crystal  space group  theory  result
Cl13Re3  P1, #1  r2SCAN+rVV10  mass density 4.36 g/cm3; E_coh 3.39 eV atom⁻¹
Bi2ClLuO4  P4/mmm, #123  r2SCAN+rVV10  mass density 8.92 g/cm3; formation energy with respect to competing phases -66 meV per atom; E_coh 5.08 eV atom⁻¹
FeNa4O5  C2/m, #12  r2SCAN+U  ΔEf -1.42 eV atom⁻¹
(110) A15 AuNb3 surface  -  r²SCAN  surface energy 2.52 J/m2
CsRb2KAu4  P4/mmm  GGA-PBE  net magnetic moment μ 0.00 μB per atom
Ba3Cd6Hg2Zn4  I4/mmm, #139  r²SCAN  ΔEf -0.30 eV atom⁻¹
CaZrCoSi  P4/nmm  r²SCAN  ΔEf -0.55 eV atom⁻¹
TiZn4Zr  F-43m, #216  r²SCAN  volume 15.7 A^3/atom